1. Pt2B (P63/mmc), Ru substituting for Pt, 1 in 16: r2SCAN+SOC substitutional energy 0.3 eV
2. Pt12CrTi3 (P4/mmm), V_Pt (q = 0) center (site 3 of 5), supercell size: 32 atoms, reference: pure elements: r²SCAN formation energy E_f 2.1 eV